DFT results

Formula & System & Functional & Remark & Equilibrium defect charge at E$_{F}$ − E$_{V}$ = 0, referenced to the 4H-SiC valence band [e] & Equilibrium charge state at E$_{F}$ = E$_{C}$ in 4H-SiC [e] \\
\hline
missing C atom near the SiO$_{2}$/4H-SiC(11$\bar{2}$0) interface & in 4H-SiC, 2.3 Å from interface 1, site coordinated by 4 Si & r2SCAN & one site in one model; shallow levels aren't counted; the carrier is trapped on other atoms nearby; involves a charge that breaks a bond of the interface's own & 1 & -1 \\
H_i near the Al$_{2}$O$_{3}$/4H-SiC(0001) interface & 0.4 Å into a-Al$_{2}$O$_{3}$ from interface 2 (C-face 4H-SiC(000$\bar{1}$)/Al$_{2}$O$_{3}$), coordinated by 1 C in charge state +1, by 1 C in charge state -1 & HSE06 & one site in one model; shallow levels aren't counted; includes a wider rearrangement of the stack & 1 & -1 \\